At the DFT-PBEsol level, MgNi3 in P63/mmc shows a lattice constant a of 5.140 Å, a lattice constant c of 4.109 Å, a density of 7.079 g/cm³, a mean distance to the nearest neighbour of 2.484 Å and a shortest distance between two atoms of 2.455 Å.
According to DFT-r2SCAN, Ti2N2O in Cmc21 has a static permittivity of 11.
At the DFT (LDA) level, Ir29PtAl6 in Cmmm shows a density of states within about 0.4 eV of the Fermi level of 0.878 states/eV per atom.
According to DFT (LDA), the (11-20) surface of VMo2C2 in R-3m (10.3 Å film) has a density of states within about 0.2 eV of the Fermi level of 0.713 states/eV per atom.
At the DFT-PBEsol level, the ScAl2Si2(0001) surface in P-3m1 (thickness t = 6.2 Å) shows a computed band gap of 0.0 eV.
At the DFT-HSE06 level, vanadium-site hafnium (Hf_V) (site 1 of 2) in CaZrV2O8 in I-4m2 (sublattice concentration 1/6) shows a computed widest gap near the Fermi level of 3.864 eV, a computed gap between filled and empty levels of 0.000 eV, a net spin moment of the cell of 1 μB and a largest spin moment on one atom of 0.163 μB.
According to DFT-r2SCAN, barium-site rubidium (Rb_Ba) in BaCaCuO3 in P-1 (sublattice concentration 1/6) has a density of states within about 0.4 eV of the Fermi level of 0.104 states/eV per atom.
At the PET-OMat-S (machine-learned potential) level, strontium-site scandium (Sc_Sr) in SrLaCu2As2 in P-3m1 (sublattice concentration 1/4) shows a substitution energy of 0.9 eV.
At the DFT-r2SCAN level, TiNbSn4 in I4/mcm shows a lattice constant a of 6.924 Å and a lattice constant c of 11.33 Å.
According to PET-OMat-S (machine-learned potential), cobalt-site palladium (Pd_Co) in Mn6IrCo in P-6m2 (sublattice concentration 1/6) has a substitution energy of 0.3 eV.
According to v2-sregTM, NdAlH6 in R-3m has a density of states within about 0.2 eV of the Fermi level of 0.684 states/eV per atom, a spin polarisation near the Fermi level of 100 % and a largest spin moment on one atom of 2.798 μB.
At the DFT-r2SCAN level, the TiCoNiZn(100) surface in I-4m2 (thickness t = 5.8 Å) shows a surface energy of 2.4 J/m².
According to PBEsol+DMFT, MnFeGe in Pmmn has a largest lasting moment of a d shell in the paramagnet of 3.024 μB and a largest instantaneous moment of a d shell of 3.298 μB.
According to DFT-r2SCAN, selenium-site bismuth (Bi_Se) (site 9 of 9) in Ta4MoSSe9 in Cm (sublattice concentration 1/27) has a density of states within about 0.4 eV of the Fermi level of 0.633 states/eV per atom.
At the DFT-PBEsol level, NbSiSb in P4/nmm shows a density of states within about 0.4 eV of the Fermi level of 0.214 states/eV per atom.
At the DFT (LDA) level, the TiPt2Cu(110) surface in P4/mmm (thickness t = 6.8 Å) shows a density of states within about 0.2 eV of the Fermi level of 0.433 states/eV per atom.
At the r2SCANh level, Ca4GeTe3S2 in P1 (remark: doubtful: it includes the strain energy of another functional's geometry) shows an energy of mixing from Ca4GeS5 and Ca4GeTe5 in the I4 structure of 57.06 meV/atom.
According to DFT-r2SCAN, the AmOCl(101) surface in P4/nmm (thickness t = 10.2 Å) (remark: doubtful) has a density of states within about 0.2 eV of the Fermi level of 0.285 states/eV per atom and a spin polarisation near the Fermi level of 100 %.
According to LDA (VWN), Mo2MnV2Co in C2/m has a computed band gap of 0.0 eV.
According to HSE06+D3(BJ), a two-dimensional structure of CuBi in Pmma (1 ML) has a density of states within about 0.2 eV of the Fermi level of 0.233 states/eV per atom.
According to DFT-r2SCAN, a neutral Sn interstitial in PdNi2Sn4 in R-3m (28-atom cell) has a density of states within about 0.4 eV of the Fermi level of 0.334 states/eV per atom.
At the r2SCAN+D3(BJ) level, a neutral Cu-on-S antisite in KCuS in P63/mmc (24-atom cell) (remark: doubtful) shows a net spin moment of the cell of 0.125 μB and a largest spin moment on one atom of 0.015 μB.
According to HISS, the IrCo(11-20) surface in P-6m2 (thickness t = 7.9 Å) has a density of states within about 0.2 eV of the Fermi level of 0.184 states/eV per atom, a spin polarisation near the Fermi level of 46.98 % and a largest spin moment on one atom of 2.396 μB.
At the DFT-r2SCAN level, Sc2InGaO6 in R-3 shows an energy of formation of -2.8 eV per atom.